According to r2SCAN+rVV10, a surface O atom (bonded to 3 Zr, and to Si of the adsorbate; 0.9 Å below the adsorbate-free surface's top heavy atom) beside intact adsorbed SiH2I2 on hydroxylated monoclinic ZrO2(-111), with 4.5 bridging OH per nm² (coverage 0.75 per nm²) (remark: at best metastable, as a reacted form is lower; a bond of the surface opens) has an O-Zr bond length (min) of 2.26 angstrom, a longest O-Zr bond distance of 2.36 angstrom and a r(O_surf–Si_ads) of 1.79 angstrom.